Calculated properties

When Zn incorporated on the Se sublattice in monoclinic Bi₃(Se₂O₅)(SeO₃)₃F (P2₁, monoclinic) is calculated with the study of a defect (r2SCAN, against HSE06's band edges), the defect formation enthalpy at mid-gap EF under the growth conditions most favourable to the defect is 2.29 eV.

We ran the study of a defect (r2SCAN+rVV10, against HSE06's band edges) on a S interstitial in clausthalite (PbSe) and found that its defect formation enthalpy at mid-gap EF under the growth conditions most favourable to the defect is 1.55 eV and its interstitial E_f at EF = Eg/2 (elemental chemical potential) is 1.55 eV.

We ran the study of a defect (r2SCAN, against HSE06's band edges) on Ni incorporated on the Ga sublattice in cubic gallium aluminum phosphide (GaAl₃P₄) (P-43m, cubic) and found that its defect formation enthalpy at mid-gap EF under the growth conditions most favourable to the defect is 1.86 eV.

We ran the study of a defect (r2SCAN, against HSE06's band edges) on a Li interstitial in tetragonal silver mercury gallium sulfide (AgHg₂GaS₄) (I-42m, tetragonal) and found that its defect formation enthalpy at mid-gap EF under the growth conditions most favourable to the defect is 0.22 eV and its interstitial E_f at EF = Eg/2 (elemental chemical potential) is -2.03 eV.

We ran the study of a defect (r2SCAN+rVV10, against HSE06's band edges) on interstitial F in zinc-blende InAs (F-43m) and found that its defect formation enthalpy at mid-gap EF under the growth conditions most favourable to the defect is 0.98 eV and its interstitial E_f at EF = Eg/2 (elemental chemical potential) is -2.56 eV.

We ran the study of a defect (r2SCAN, against HSE06's band edges, with one trapped carrier's self-interaction removed) on K on Sr's site in BaSr2O3 (P-3m1) and found that its defect formation enthalpy at mid-gap EF under the growth conditions most favourable to the defect is -0.30 eV and its ΔHf of the defect at EF = E_VBM + Eg/2 on its energetically preferred site, in its most favorable growth limit is -0.30 eV.

When a H interstitial in trigonal strontium bismuth selenide (Sr₂Bi₂Se₅) (P-3m1, trigonal) is calculated with the study of a defect (r2SCAN+rVV10, against HSE06's band edges), the defect formation enthalpy at mid-gap EF under the growth conditions most favourable to the defect is 1.04 eV.

When vanadium incorporated on the Ti sublattice in Ruddlesden-Popper Sr₂TiO₄ (I4/mmm, tetragonal) is calculated with the study of a defect (r2SCAN, against HSE06's band edges), the defect formation enthalpy at mid-gap EF under the growth conditions most favourable to the defect is -0.58 eV and the ΔHf of the defect at EF = E_VBM + Eg/2 on its energetically preferred site, in its most favorable growth limit is -0.58 eV.

When Ni incorporated on the Cu sublattice in orthorhombic Cu₃VSe₂S₂ (Cmm2, orthorhombic) is calculated with the study of a defect (r2SCAN, against HSE06's band edges), the defect formation enthalpy at mid-gap EF under the growth conditions most favourable to the defect is 0.20 eV.

When vanadium incorporated on the Zr sublattice in orthorhombic bismuth zirconium oxide (Bi₂ZrO₅) (Pnma, orthorhombic) is calculated with the study of a defect (r2SCAN, against HSE06's band edges), the defect formation enthalpy at mid-gap EF under the growth conditions most favourable to the defect is 2.01 eV.

We ran the study of a defect (r2SCAN+rVV10, against HSE06's band edges) on Br on Se's site in orthorhombic SiSe2 (Ibam) and found that its defect formation enthalpy at mid-gap EF under the growth conditions most favourable to the defect is 1.41 eV.

When Ir incorporated on the Si sublattice in 8H-SiC is calculated with the study of a defect (r2SCAN, against HSE06's band edges, with one trapped carrier's self-interaction removed), the defect formation enthalpy at mid-gap EF under the growth conditions most favourable to the defect is 4.44 eV.

When Co incorporated on the vanadium sublattice in scheelite-type YVO₄ (I4₁/a, tetragonal) is calculated with the study of a defect (r2SCAN, against HSE06's band edges), the defect formation enthalpy at mid-gap EF under the growth conditions most favourable to the defect is 1.54 eV.

We ran the study of a defect (r2SCAN, against HSE06's band edges, with one trapped carrier's self-interaction removed) on interstitial O in Al2SbP (I-42d) and found that its defect formation enthalpy at mid-gap EF under the growth conditions most favourable to the defect is 3.23 eV and its interstitial E_f at EF = Eg/2 (elemental chemical potential) is -1.92 eV.

When an O interstitial in monoclinic AgGeSiP₃ (Cm, monoclinic) is calculated with the study of a defect (r2SCAN, against HSE06's band edges), the defect formation enthalpy at mid-gap EF under the growth conditions most favourable to the defect is 1.90 eV and the interstitial E_f at EF = Eg/2 (elemental chemical potential) is -2.46 eV.

When Sb incorporated on the Sn sublattice in triclinic indium tin oxide (In₄Sn₃O₁₂) (P-1, triclinic) is calculated with the study of a defect (r2SCAN, against HSE06's band edges), the defect formation enthalpy at mid-gap EF under the growth conditions most favourable to the defect is -2.03 eV.

When a Li interstitial in triclinic silver zinc indium sulfide (AgZn₃InS₅) (P1, triclinic) is calculated with the study of a defect (r2SCAN, against HSE06's band edges), the defect formation enthalpy at mid-gap EF under the growth conditions most favourable to the defect is 0.96 eV and the interstitial E_f at EF = Eg/2 (elemental chemical potential) is -1.27 eV.

We ran the study of a defect (r2SCAN, against HSE06's band edges) on a Co interstitial in y-Y₂Si₂O₇ and found that its defect formation enthalpy at mid-gap EF under the growth conditions most favourable to the defect is 2.24 eV and its interstitial E_f at EF = Eg/2 (elemental chemical potential) is 2.24 eV.

When Al incorporated on the Si sublattice in tetragonal CdZnSi₂As₄ (I-4, tetragonal) is calculated with the study of a defect (r2SCAN, against HSE06's band edges), the defect formation enthalpy at mid-gap EF under the growth conditions most favourable to the defect is -0.10 eV and the ΔHf of the defect at EF = E_VBM + Eg/2 on its energetically preferred site, in its most favorable growth limit is -0.10 eV.

We ran the study of a defect (r2SCAN, against HSE06's band edges) on a Be interstitial in hexagonal bismuth tantalum oxide (BiTa₇O₁₉) (P-6c2, hexagonal) and found that its defect formation enthalpy at mid-gap EF under the growth conditions most favourable to the defect is -0.20 eV and its interstitial E_f at EF = Eg/2 (elemental chemical potential) is -3.48 eV.

We ran the study of a defect (r2SCAN, against HSE06's band edges) on a H interstitial in tetragonal Si₂BAs (I-42d, tetragonal) and found that its defect formation enthalpy at mid-gap EF under the growth conditions most favourable to the defect is 1.71 eV.

When Sn on Bi's site in Bi28Mo2O47 (P1) is calculated with the study of a defect (r2SCAN, against HSE06's band edges), the defect formation enthalpy at mid-gap EF under the growth conditions most favourable to the defect is 0.80 eV.

When a Co interstitial in trigonal magnesium zinc oxide (Mg₂ZnO₃) (P-3m1, trigonal) is calculated with the study of a defect (r2SCAN, against HSE06's band edges), the defect formation enthalpy at mid-gap EF under the growth conditions most favourable to the defect is 4.48 eV and the interstitial E_f at EF = Eg/2 (elemental chemical potential) is 4.48 eV.

When Ag incorporated on the Hg sublattice in orthorhombic magnesium mercury sulfide (MgHg₂S₃) (Imm2, orthorhombic) is calculated with the study of a defect (r2SCAN+rVV10, against HSE06's band edges, with one trapped carrier's self-interaction removed), the defect formation enthalpy at mid-gap EF under the growth conditions most favourable to the defect is 0.56 eV and the ΔHf of the defect at EF = E_VBM + Eg/2 on its energetically preferred site, in its most favorable growth limit is 0.56 eV.

We ran the study of a defect (r2SCAN+rVV10, against HSE06's band edges) on Ni incorporated on the In sublattice in rhombohedral CdInPS (R3m, rhombohedral) and found that its defect formation enthalpy at mid-gap EF under the growth conditions most favourable to the defect is 2.15 eV.

When an O interstitial in TlI-type SnS is calculated with the study of a defect (r2SCAN+rVV10, against HSE06's band edges), the defect formation enthalpy at mid-gap EF under the growth conditions most favourable to the defect is 1.35 eV and the interstitial E_f at EF = Eg/2 (elemental chemical potential) is -1.39 eV.

We ran the study of a defect (r2SCAN, against HSE06's band edges) on a Cl interstitial in monoclinic strontium tungsten oxide (Sr₃W₂O₉) (C2/c, monoclinic) and found that its defect formation enthalpy at mid-gap EF under the growth conditions most favourable to the defect is 4.01 eV and its interstitial E_f at EF = Eg/2 (elemental chemical potential) is 2.32 eV.

We ran the study of a defect (r2SCAN, against HSE06's band edges) on an Ar interstitial in monoclinic Al₇BN₈ (Cm, monoclinic) and found that its defect formation enthalpy at mid-gap EF under the growth conditions most favourable to the defect is 8.12 eV and its interstitial E_f at EF = Eg/2 (elemental chemical potential) is 8.12 eV.

When Cd on As's site in anorpiment (As2S3) (P-1) is calculated with the study of a defect (r2SCAN+rVV10, against HSE06's band edges, with one trapped carrier's self-interaction removed), the defect formation enthalpy at mid-gap EF under the growth conditions most favourable to the defect is 1.11 eV.

When interstitial Zn in Ag2HgGeTe2S2 (C2) is calculated with the study of a defect (r2SCAN+rVV10, against HSE06's band edges), the defect formation enthalpy at mid-gap EF under the growth conditions most favourable to the defect is 1.25 eV and the interstitial E_f at EF = Eg/2 (elemental chemical potential) is -0.10 eV.

We ran the study of a defect (r2SCAN, against HSE06's band edges, with one trapped carrier's self-interaction removed) on Li incorporated on the Mg sublattice in rhombohedral magnesium zirconium oxide (MgZrO₃) (R3c, rhombohedral) and found that its defect formation enthalpy at mid-gap EF under the growth conditions most favourable to the defect is -0.30 eV.

We ran the study of a defect (r2SCAN, against HSE06's band edges) on a Co interstitial in cubic tin sulfide (SnS₂) (Fd-3m, cubic) and found that its defect formation enthalpy at mid-gap EF under the growth conditions most favourable to the defect is -0.64 eV and its interstitial E_f at EF = Eg/2 (elemental chemical potential) is -1.27 eV.